DFT results

* SnCl4 adsorbed on α-cristobalite SiO2(101) with 2.4 OSiMe3 and 2.4 OH per nm², coverage 0.61 per nm², intact: r2SCAN+rVV10 (remark: distant slab atoms move, so it may depend on the cell's size; one of several forms of this termination) Bader charge on the adsorbate (net, positive for electron loss) -0.02 e, adsorption-induced change in vacuum level, ΔE_vac 0.53 eV
* gas-phase reaction Hf(CH3O)3Cp + B(OH)(OSiH3)2 → Hf(OB(OSiH3)2)(CH3O)2Cp + CH3OH, second reactant: a molecular model of boron's hydroxyl; surface modeled: silica: transition-state theory with Eckart tunneling on r2SCAN-D4//ωB97X-D3(BJ) (remark: not checked against measurements; overstated, as the saddle lies below the reactants) log₁₀[k_∞(100 °C)/(cm³ molec⁻¹ s⁻¹)] -14.8, log₁₀[k_∞(200 °C)/(cm³ molec⁻¹ s⁻¹)] -15.4, log₁₀[k_∞(300 °C)/(cm³ molec⁻¹ s⁻¹)] -15.7, log₁₀[k_∞(400 °C)/(cm³ molec⁻¹ s⁻¹)] -15.9
* corundum (aluminium oxide), pair made of Mg on the Al site and the H interstitial, charge +2, spin 1, about C1 symmetry, nucleus: H with 1 O at 0.99 Å, part of the defect, 2.9 Å from the atom with the most spin: r2SCAN on HSE06 geometries ¹H isotropic hyperfine coupling constant -0.36 MHz, electron–nuclear dipolar coupling A_dip of ¹H (A∥ = A_iso + 2A_dip) 2.01 MHz, atomic spin population (Voronoi partitioning) 0.000 electrons
* 2H-molybdenum(IV) sulfide (No. 194), B on the Mo site, μ_i = μ_i(pure element) for every species: rev-vdW-DF2 with HSE06 band edges (remark: not checked against measurements) defect formation energy with E_F halfway between the VBM and CBM 4.80 eV, stable charge state q at midgap E_F -1 e